Calculated properties

Crystal & Space group & Case & Method & Result \\
\hline
Pd4AgAu2 & C2 & C2 order & SCAN+rVV10 & calculated band gap 0.00 eV \\
Co2Pt & P-3m1 & - & DFT (PBEsol) & stiffness matrix element C12 166.8 GPa; stiffness matrix element C13 141.7 GPa; stiffness matrix element C33 426.6 GPa; stiffness matrix element C44 94.60 GPa; largest atomic spin magnetic moment 1.764 Bohr magnetons; VRH Poisson's ratio 0.292 \\